DFT results

Calculations on Ga₄BP₅ [#119] with DFT (PBEsol) yield a formation energy of -0.28 eV/atom.
With DFT (PBEsol), we obtain for Ba2CuAl7 [P-4m2] a formation energy of -0.22 eV/atom.
With LAK, we obtain for L12 Ni₃Co a formation energy of 0.03 eV/atom.
With optB86b-vdW, we obtain for RhPt [#166] (remark: doubtful: it includes the strain energy of another functional's geometry) a formation energy of 0.00 eV/atom.
With HSE06 hybrid DFT, we obtain for Ta₆AlSi [#200] (remark: doubtful: it includes the strain energy of another functional's geometry) a formation energy of -0.24 eV/atom.
With rVV10, we obtain for WTaS₃Se [#156] a formation energy of -0.77 eV/atom.
With DFT (PBEsol), we obtain for LiAgZnSiSe₃Te [#1] a formation energy of -0.49 eV/atom.
With r2SCAN meta-GGA, we obtain for Ba2Sr2Ag4SbAs3 [Cm] a formation energy of -0.92 eV/atom.
With r2SCAN meta-GGA, we obtain for Pt₂CuAl [#47] a formation energy of -0.75 eV/atom.
Calculations on AsSeCl [#11] with rev-vdW-DF2 yield a formation energy of -0.46 eV/atom.
With DFT (PBEsol), we obtain for Ba₃CaRu₂O₉ [#164] a formation energy of -2.18 eV/atom.
Calculations on WSiC₂ [#26] with HSE06 hybrid DFT (remark: doubtful: it includes the strain energy of another functional's geometry) yield a formation energy of 0.39 eV/atom.